Computed values

| formula | system | theory | remark | core-electron binding energy shift ΔCEBE of Ga 2p from the Ga mean in the defect-free film [eV] |
|---|---|---|---|---|
| amorphous form of InGaZnO4 | Ga atom (neighbours O at 1.82, 1.84, 1.86 and 1.92 Å; nearest metal Ga at 2.82 Å), non-defective cell, melt-quench realization 3 | HSE06 ΔSCF on r2SCAN geometries | not checked against measurements; a learned potential made the glass | -0.27 |